Simulation summary

When the Va_{Ca} (q = 0) defect in Ca₂RhZn₃ (space group R3̄m) (supercell size: 24 atoms, reference: pure elements) is calculated with r2SCAN meta-GGA, the defect formation enthalpy ΔHf is 1.10 eV.

When a neutral Au-on-Zr antisite in Zr3PtNiAuZn3 (space group P3) (27-atom cell, from the pure elements) is calculated with MS0 (remark: doubtful: it includes the strain energy of another functional's geometry), the defect formation enthalpy ΔHf is 1.91 eV.

We ran r2SCAN meta-GGA on the Va_{O} (q = 0) defect (site 6 of 8) in Al₂TaNbO₈ (space group Cm) (supercell size: 36 atoms, reference: pure elements) and found that its defect formation enthalpy ΔHf is 6.69 eV.

We ran DFT-LDA on the N_{C} (q = 0) defect in AgNCO (space group Cmcm) (supercell size: 32 atoms, reference: pure elements) (remark: doubtful: it includes the strain energy of another functional's geometry) and found that its defect formation enthalpy ΔHf is 0.30 eV.

When the Hf_{Al} (q = 0) defect (site 2 of 2) in Sr₃Al₂Hf₃O₁₂ (space group R3) (supercell size: 40 atoms, reference: pure elements) is calculated with DFT (PBEsol), the defect formation enthalpy ΔHf is 0.51 eV.

When the Va_{Te} (q = 0) defect (next to 3 Hf) in a sheet of Hf₂TiTe₆ (supercell size: 27 atoms, reference: pure elements) is calculated with HSE06 hybrid DFT (remark: doubtful: it includes the strain energy of another functional's geometry), the defect formation enthalpy ΔHf is 2.89 eV.

When the Cuᵢ (q = 0) defect in Ga₈Te₃Se₅ (space group Pm) (supercell size: 32 atoms, reference: pure elements) is calculated with DFT-LDA (remark: doubtful: it includes the strain energy of another functional's geometry), the defect formation enthalpy ΔHf is 1.38 eV.

When the Va_{Ge} (q = 0) defect (site 1 of 2) in SrLaIr₄Ge₄ (space group P4/mmm) (supercell size: 30 atoms, reference: pure elements) is calculated with HSE06 hybrid DFT (remark: doubtful: it includes the strain energy of another functional's geometry), the defect formation enthalpy ΔHf is 3.09 eV.

We ran HSE06 hybrid DFT on the Va_{Nb} (q = 0) defect in Nb₂CN (space group Cmc2₁) (supercell size: 32 atoms, reference: pure elements) (remark: doubtful: it includes the strain energy of another functional's geometry) and found that its defect formation enthalpy ΔHf is 4.60 eV.

When a neutral N interstitial in Hf2Ga2Al (space group Fdd2) (30-atom cell, from the pure elements) is calculated with DFT (PBEsol), the defect formation enthalpy ΔHf is -0.76 eV.

We ran SCAN+rVV10 on the Al_{In} (q = 0) defect in CuInAl₄O₈ (space group F4̄3m) (supercell size: 56 atoms, reference: pure elements) (remark: doubtful: it includes the strain energy of another functional's geometry) and found that its defect formation enthalpy ΔHf is -3.66 eV.

We ran SevenNet-l3i5 (machine-learned potential) on a neutral O vacancy (site 1 of 8) in Mg5Zn3O8 (space group P3m1) (48-atom cell, from the pure elements) and found that its defect formation enthalpy ΔHf is 4.24 eV.

When a neutral Al interstitial in HfPdSi (space group Pnma) (24-atom cell, from the pure elements) is calculated with SCAN+rVV10 (remark: doubtful: it includes the strain energy of another functional's geometry), the defect formation enthalpy ΔHf is 4.48 eV.

We ran SevenNet-l3i5 (machine-learned potential) on the Va_{O} (q = 0) defect (4-fold site) in KBO₂ (space group R3̄c) (supercell size: 48 atoms, reference: pure elements) and found that its defect formation enthalpy ΔHf is 5.30 eV.

We ran HSE06 hybrid DFT on the Va_{Ta} (q = 0) defect in Ti₂TaGe₂ (space group P4/mbm) (supercell size: 30 atoms, reference: pure elements) (remark: doubtful: it includes the strain energy of another functional's geometry) and found that its defect formation enthalpy ΔHf is 3.30 eV.

We ran DFT (PBEsol) on the Cu_{In} (q = 0) defect in Au₇CuIn₂Sb₂ (space group C2/m) (supercell size: 24 atoms, reference: pure elements) and found that its defect formation enthalpy ΔHf is 1.50 eV.